We ran r²SCAN on one impact of a neutral 25 eV Ar atom on bare non-crystalline Al₂O₃ (incident along the normal, aimed at a point 0.1 Å from the highest Al atom, on a line that passes 0.10 Å from Al 0.5 Å below the top and 1.69 Å from O at the top, slab at 0 K, at the moment of the greatest force on the projectile) (remark: not checked against measurements; one trajectory, not a mean; a learned potential made the glass) and found that its potential energy referenced to the undisturbed surface and a distant projectile is 13.21 eV.
When one impact of a neutral 50 eV Ar atom on uncovered W(110) substrate (0 K slab, normal-incidence trajectory whose line lies 1.57 Å and 1.69 Å from two W atoms at the top, taken at the projectile's force maximum) is calculated with PBEsol on r²SCAN geometries (remark: not checked against measurements; one trajectory, not a mean), the potential energy referenced to the undisturbed surface and a distant projectile is 31.74 eV.
When one impact of a neutral 25 eV Ar atom on bare TiN(100) slab (incidence 0° from the normal, target 0.1 Å from the outermost atom, N, straight path 0.10 Å from N at the top and 0.10 Å from Ti located 2.2 Å below the top, T_slab = 0 K, at the projectile's maximum-force instant) is calculated with RPBE on r²SCAN geometries (remark: not checked against measurements; one trajectory, not a mean), the potential energy referenced to the undisturbed surface and a distant projectile is 10.40 eV.
We ran RPBE on r²SCAN geometries on one impact of a neutral 25 eV Ar atom on Cl-saturated (2×1) dimer surface of Si(100), one Cl per dimer atom, after 3.4 nm⁻² of Cl→F exchange (normal incidence, aimed 0.1 Å from the highest Si atom, on a line passing 0.58 Å from an F 1.5 Å above the top and 0.10 Å from an Si at the top, slab at 0 K, at the moment of greatest force on the projectile) (remark: not checked against measurements; one trajectory, not a mean) and found that its potential energy referenced to the undisturbed surface and a distant projectile is 9.14 eV.
When one impact of a neutral 25 eV Ar atom on fluorinated m-HfO₂(1̄11) (18.3 F nm⁻²) after 2.3 nm⁻² O → 2 F exchanges (normal incidence, b(F) = 1.32 Å and b(Hf) = 0.56 Å, with F 1.0 Å above and Hf 0.5 Å below the top, Ts = 0 K, taken at maximum projectile force) is calculated with r²SCAN (remark: not checked against measurements; one trajectory, not a mean), the potential energy referenced to the undisturbed surface and a distant projectile is 11.26 eV.
We ran r²SCAN+rVV10 on r²SCAN geometries on one impact of a neutral 25 eV Ne atom on uncovered Mo(110) substrate (impacting along the normal, in-plane distances 0.87 Å from the uppermost Mo and 0.84 Å from an Mo 2.1 Å below the top, at 0 K, when the force on the projectile peaks) (remark: not checked against measurements; one trajectory, not a mean) and found that its potential energy referenced to the undisturbed surface and a distant projectile is 15.74 eV.
We ran PBEsol on r²SCAN geometries on one impact of a neutral 25 eV H atom on Si0.5Ge0.5(100)-(2×1), with one Cl on each dimer atom (incident along the normal, aimed at a point 0.1 Å from the highest Si atom, on a line that passes 0.64 Å from Cl 1.9 Å above the top and 0.10 Å from Si at the top, slab at 0 K, at the moment of the greatest force on the projectile) (remark: not checked against measurements; one trajectory, not a mean) and found that its potential energy referenced to the undisturbed surface and a distant projectile is 8.97 eV.
We ran r²SCAN on one impact of a neutral 25 eV Ar atom on α-quartz SiO₂(0001), 9.7 geminal silanols/nm², after OH → F exchange of 9.7 per nm² (normal incidence, aimed 0.1 Å from the highest Si atom, on a line passing 0.91 Å from an F 1.3 Å above the top and 0.10 Å from an Si at the top, slab at 0 K, at the moment of greatest force on the projectile) (remark: not checked against measurements; one trajectory, not a mean) and found that its potential energy referenced to the undisturbed surface and a distant projectile is 6.76 eV.
When one impact of a neutral 25 eV H atom on rearranged amorphous Si₃N₄ with F and NH (incident along the surface normal, on a trajectory passing 1.77 Å from the H atom 0.7 Å above the top and 1.30 Å from the N atom at the top, substrate at 0 K, at the moment of maximum force on the projectile) is calculated with r²SCAN+rVV10 on r²SCAN geometries (remark: not checked against measurements; one trajectory, not a mean; a learned potential made the glass), the potential energy referenced to the undisturbed surface and a distant projectile is 15.56 eV.
We ran r²SCAN+rVV10 on r²SCAN geometries on one impact of a neutral 15 eV Ar atom on monolayer of WS2 (incident along the normal, aimed at a point 0.1 Å from the highest atom, which is S, on a line that passes 0.10 Å from S at the top and 1.73 Å from W 1.6 Å below the top, slab at 0 K, at the moment of the greatest force on the projectile) (remark: not checked against measurements; one trajectory, not a mean) and found that its potential energy referenced to the undisturbed surface and a distant projectile is 7.61 eV.
We ran r²SCAN+rVV10 on r²SCAN geometries on one impact of a neutral 25 eV Xe atom on MoS₂ monolayer (incident along the normal, aimed at a point 0.1 Å from the highest Mo atom, on a line that passes 1.77 Å from S at the top and 1.80 Å from S at the top, slab at 0 K, at the moment of the greatest force on the projectile) (remark: not checked against measurements; one trajectory, not a mean) and found that its potential energy referenced to the undisturbed surface and a distant projectile is 10.64 eV.